{"compound": "Si substituting for Co at the Σ5 (310)[001] symmetric tilt grain boundary in fluorite CoSi2", "system": "most stable site, one antisite atom per 0.89 nm²", "method": "DFT (r2SCAN)", "d_min(Si-Co) at the antisite atom [Å]": 2.35, "d_min(Si-Si) from the antisite atom [Å]": 2.39, "Si antisite Bader charge [e]": 0.23, "volume of the Voronoi polyhedron around the Si antisite atom [Å³]": 13.4}